Task: estimate the TASK result for indium on the phosphorus site near the Al₂O₃/indium-terminated InP(001) interface (4.7 Å into the InP from interface 2, the lower cation-terminated (001) face of InP against Al2O3, at a site bonded to 4 In) (remark: one site in one model; includes a wider rearrangement of the stack; not converged with the cell's size; the same calculation in HSE06 missed its lab check).
Answer: Fermi level position above the InP VBM where the stable charge state changes between +4 and +3 0.00 eV and Fermi level position above the InP VBM where the stable charge state changes between +3 and +2 0.17 eV